compound & system & method & remark & result \\
\hline
near-interfacial V_O in an amorphous SiO2/InGaZnO4 bilayer, both layers amorphous & 1.3 Å into the amorphous InGaZnO4 from interface 1, total charge +2, reaction: H in the O vacancy + H on a nearby anion → the vacancy + H2 & r2SCAN + transition-state theory with a kT/h prefactor & one path at one site in one model; not checked against measurements & log10 of the zero-point-energy-corrected forward reaction frequency in Hz (s⁻¹) at 125 °C 8.8; log10 of the zero-point-energy-corrected forward reaction frequency in Hz (s⁻¹) at 400 °C 10.7 \\
Si(001)/SiO2 interface, model 2 & Si dangling bond (backed by three Si, a centre of the Pb family) near the interface, 1.1 Å into the Si from interface 1, total charge 0, reaction: Si• + H2 → Si-H + H & HISS + transition-state theory with a kT/h prefactor & one path at one site in one model; the released atom ends up bonded, not free; the same calculation in HSE06 missed its lab check & log10 of the zero-point-energy-corrected forward reaction frequency in Hz (s⁻¹) at 125 °C 0.6; log10 of the zero-point-energy-corrected forward reaction frequency in Hz (s⁻¹) at 400 °C 5.8 \\
oxygen vacancy near the interface of nitridation-treated SiO2 on the polar surfaces of 4H-SiC & 0.4 Å into the amorphous SiO2 from interface 1, the Si face, (0001), of 4H-SiC against nitrided SiO2, total charge 0, reaction: Si-Si + H2 → Si-H + H-Si & r2SCAN+rVV10 + transition-state theory with a kT/h prefactor & one path at one site in one model; may include a change elsewhere in the stack; not checked against measurements & log10 of the zero-point-energy-corrected forward reaction frequency in Hz (s⁻¹) at 125 °C -10.7; log10 of the zero-point-energy-corrected forward reaction frequency in Hz (s⁻¹) at 400 °C -0.8; log10 of the reverse-reaction rate per second with zero-point vibrational energy correction, 125 °C -13.2; log10 of the reverse-reaction rate per second with zero-point vibrational energy correction, 400 °C -2.3 \\
trivalent silicon center bonded to one Si and two O atoms near the interface in SiO2-covered Si0.75Ge0.25(110) strained to match Si & 1.4 Å into the amorphous SiO2 from interface 1, total charge 0, reaction: Si• + HCl → Si-Cl + H & r2SCAN+rVV10 + transition-state theory with a kT/h prefactor & one path at one site in one model; not checked against measurements & log10 of the zero-point-energy-corrected forward reaction frequency in Hz (s⁻¹) at 125 °C 7.3; log10 of the zero-point-energy-corrected forward reaction frequency in Hz (s⁻¹) at 400 °C 9.8; log10 of the reverse-reaction rate per second with zero-point vibrational energy correction, 125 °C 4.6; log10 of the reverse-reaction rate per second with zero-point vibrational energy correction, 400 °C 8.3 \\